Calculated properties

Calculations on Fe$_7$Re$_6$ (space group R$\bar{3}$m, No. 166) with PET-OMat-S (machine-learned potential) yield a lowest optical phonon at the zone centre (negative if imaginary) of 91.72 cm⁻¹.
With HSE06 hybrid DFT, we obtain for MoCuO$_4$ (space group Cmmm, No. 65) a lowest optical phonon at the zone centre (negative if imaginary) of -307.0 cm⁻¹.
Calculations on MnFe$_2$PdPt$_2$ (space group P4mm, No. 99) with GGA-PBEsol (remark: not the ground state) yield a lowest optical phonon at the zone centre (negative if imaginary) of 68.58 cm⁻¹.
Calculations on Ti6Bi2O (space group C2/m) with GGA-PBEsol yield a lowest optical phonon at the zone centre (negative if imaginary) of 59.72 cm⁻¹.
With PET-OMat-S (machine-learned potential), we obtain for CoCu (space group P$\bar{3}$m1, No. 164) a lowest optical phonon at the zone centre (negative if imaginary) of 60.82 cm⁻¹.
With PET-MAD-S 1.6 (machine-learned potential), we obtain for Hf2TaC2N (space group Imm2) a lowest optical phonon at the zone centre (negative if imaginary) of 108.3 cm⁻¹.
Calculations on CaGeS$_2$O$_8$ (space group R$\bar{3}$m, No. 166) with MACE-MPA-0 (machine-learned potential) yield a lowest optical phonon at the zone centre (negative if imaginary) of -134.8 cm⁻¹.
With r2SCAN+D4, we obtain for LiSb$_3$O$_4$Cl$_2$ (space group Amm2, No. 38) a lowest optical phonon at the zone centre (negative if imaginary) of 85.12 cm⁻¹, a mean electronic relative permittivity of 5.205 and a long-wavelength refractive index (mean over directions) of 2.281.
Calculations on Mn$_2$Fe$_9$Co (space group P$\bar{6}$m2, No. 187) with PET-OMat-S (machine-learned potential) yield a lowest optical phonon at the zone centre (negative if imaginary) of 48.67 cm⁻¹.
Calculations on ScGaMgO$_4$ (space group R3m, No. 160) with MACE-MPA-0 (machine-learned potential) yield a lowest optical phonon at the zone centre (negative if imaginary) of 113.5 cm⁻¹.
Calculations on Ru9Ni (space group P-6m2) with GFN1-xTB (tight binding) yield a lowest optical phonon at the zone centre (negative if imaginary) of 31.70 cm⁻¹.
Calculations on TiNb$_{11}$ (space group Cmmm, No. 65) with PET-OMat-S (machine-learned potential) yield a lowest optical phonon at the zone centre (negative if imaginary) of 93.00 cm⁻¹.